Compound & Symmetry & Case & Theory & Remark & Computed band gap [eV] \\
\hline
monoclinic V$_2$AgGa & P2$_1$/m, monoclinic & - & HSE & - & 0.00 \\
monoclinic Ta$_6$Nb & C2/m, monoclinic & (100) facet, 5.1 Å thick film & HSE & - & 0.00 \\
rhombohedral GaAl$_4$AsSb$_4$ & R3m, rhombohedral & (11-20) facet, 4.3 Å thick film & vdW-DF3-opt2 & - & 1.50 \\
orthorhombic MgZn$_2$Te$_3$ & C222$_1$, orthorhombic & (110) facet, 5.9 Å thick film & HISS & - & 3.18 \\
tetragonal MoCoNi$_2$Si$_5$ & I-4m2, tetragonal & (100) facet, 3.8 Å thick film & HSE & - & 0.00 \\
tetragonal Zr$_2$Pt$_2$GaBi & I-42d, tetragonal & (110) facet, 11.2 Å thick film & HSE & doubtful: the gap is so narrow that the bands may be crossed or inverted & 0.14 \\
tetragonal AgCuSb & P4/nmm, tetragonal & (100) facet, 12.5 Å thick film & HSE & - & 0.00 \\
tetragonal Ta$_3$Nb$_5$ & P4/mmm, tetragonal & (110) facet, 11.6 Å thick film & v2-sregTM & - & 0.00 \\